Simulation summary

orthorhombic Nb4AsP3 [No. 25] | DFT-PBEsol | lattice parameter along the a axis 3.338 angstrom | length of lattice vector b 3.357 angstrom | unit-cell parameter c 11.38 angstrom | theoretical density 7.028 g cm⁻³ | average distance from each atom to its closest neighbor 2.528 angstrom | distance from phosphorus to the closest atom in its first coordination shell 2.511 angstrom
hexagonal TiWN2 [No. 187], -1% biaxial strain in the (0001) plane | SevenNet-l3i5 (machine-learned potential) (remark: doubtful: it relaxed to a cell whose proportions differ from the given one's by over 8%) | atomic volume 10 Å^3/atom
trigonal In5GaP5Sb [No. 156], on the lattice of In5GaAs5Sb | DFT-PBEsol | average distance from each atom to its closest neighbor 2.598 angstrom | ⟨dNN⟩ (P site, 4-fold coordination) 2.608 angstrom
tetragonal PbTiO3 [No. 99], +1.6% uniaxial strain along [110], other dimensions held | DFT-PBEsol | hole effective mass (harmonic mean over directions) 0.489 m0 | ΔE vs. the undeformed cell 2.412 meV atom⁻¹ | uniaxial normal stress (compression negative) 4.213 GPa